Calculated properties

1. amorphous InGaZnO4 (cooled at 270 K/ps), In atom (neighbours O at 2.06, 2.07, 2.13, 2.16 and 2.24 Å; nearest metal Zn at 2.87 Å; 7.41 Å from the defect) at an O vacancy holding one H (charge 0; as H on metal; the missing O was bonded to 2 In and 2 Zn; nearest metals Zn at 1.7 Å, Zn at 1.7 Å, In at 2.7 Å, Ga at 3.0 Å and In at 3.2 Å): HSE06 on r2SCAN geometries (remark: a learned potential made the glass; the structure isn't a minimum in HSE06; it may ionize in a larger cell; this form is never the stable one in HSE06) s-projected atomic spin population (PAW sphere) 0.003 electrons, p-orbital spin population in the atom's PAW sphere 0.002 electrons, d contribution to the atomic spin moment inside the PAW sphere 0.001 electrons